* SnSbTeSI [No. 166]: r2SCAN+rVV10 density 5.57 g/cm3, cohesive energy 2.99 eV per atom
* Bi4Ti9O18 [Pmmm]: DFT-r2SCAN density 6.07 g/cm3, ΔE vs. competing phases 69 meV per atom, cohesive energy 6.13 eV per atom, DOS at the Fermi level 0.16 per eV per atom
* trigonal Te [P3121]: r2SCAN+rVV10 density 6.19 g/cm3, cohesive energy 2.51 eV per atom; vs measured: density 6.24 g/cm³ (hexagonal-rhombohedral, metallic), cohesive energy 196.73 kJ/mol (atomisation enthalpy at 298 K)
* GaRh5Hf2 [No. 55]: DFT-r2SCAN density 12.96 g/cm3, ΔE vs. competing phases -67 meV per atom, cohesive energy 6.29 eV per atom, DOS at the Fermi level 0.55 per eV per atom
* Ba5Ag2TeO14P2 [No. 166]: DFT-r2SCAN density 5.94 g/cm3, ΔE vs. competing phases 28 meV per atom, cohesive energy 5.15 eV per atom
* Hf2Sc2BaN5 [No. 166]: DFT-r2SCAN density 8.34 g/cm3, ΔE vs. competing phases 56 meV per atom, cohesive energy 6.56 eV per atom, DOS at the Fermi level 0.16 per eV per atom
* CsHf16C12Sb8 [P-3m1]: r2SCAN+rVV10 density 9.38 g/cm3, ΔE vs. competing phases -11 meV per atom, cohesive energy 6.95 eV per atom, DOS at the Fermi level 0.19 per eV per atom
* TiHfN [No. 31]: DFT-r2SCAN density 9.62 g/cm3, ΔE vs. competing phases 50 meV per atom, cohesive energy 6.64 eV per atom, DOS at the Fermi level 0.44 per eV per atom